First-principles data

LAK on r2SCAN geometries predicts that an O atom (bonded to 2 In and 2 Ga; 3.56 Å from the defect) at an O vacancy holding one H (charge -1; as H on metal; the missing O was bonded to 3 In; nearest metals In at 1.8 Å, In at 1.9 Å, In at 2.1 Å, Ga at 3.5 Å and In at 3.7 Å) in amorphous In-Ga-Zn oxide (In:Ga:Zn = 3:1:1) (remark: such values missed their lab check; a learned potential made the glass; it may ionize in a larger cell; metals trap two of the electrons, and in HSE06 such forms are almost never as stable as charge +1) has a ¹⁷O quadrupolar coupling constant C_Q of 3.65 MHz.
HSE06 on r2SCAN geometries predicts that an O atom (bonded to 2 In and 1 Ga; 3.15 Å from the defect) at interstitial H (charge -1; as H on metal; nearest metals In at 1.7 Å, Zn at 2.8 Å, Ga at 3.6 Å and Ga at 3.8 Å) in low-density a-InGaZnO$_4$ (ρ = 4.75 g/cm³) (remark: such values missed their lab check; a learned potential made the glass; usually not the lowest form at this charge) has a ¹⁷O quadrupolar coupling constant C_Q of 5.69 MHz.
LAK on r2SCAN geometries predicts that an O atom (bonded to 1 Ga and 3 Zn; 2.43 Å from the defect) at interstitial H (charge -1; as H on metal; nearest metals Ga at 1.7 Å, Zn at 2.0 Å, Zn at 2.4 Å, Zn at 2.8 Å and Zn at 3.2 Å) in amorphous 2:1:3 indium-gallium-zinc oxide (remark: such values missed their lab check; a learned potential made the glass; usually not the lowest form at this charge; the sign means little, as η is near 1) has a ¹⁷O quadrupolar coupling constant C_Q of 2.60 MHz.
DFT-r2SCAN gives an O atom (bonded to 3 In and 1 Ga; 3.94 Å from the defect) (the lower in coupling of 2 such) at an O vacancy holding two H (charge +2; as one H on metal and a hydroxyl; the missing O was bonded to 4 In; nearest metals In at 2.1 Å, In at 2.3 Å, In at 2.6 Å, In at 2.6 Å and In at 3.3 Å) in amorphous 4:2:3 indium-gallium-zinc oxide (remark: such values missed their lab check; a learned potential made the glass) a ¹⁷O quadrupolar coupling constant C_Q of -1.85 MHz and an asymmetry parameter of the nuclear quadrupole interaction of 0.44.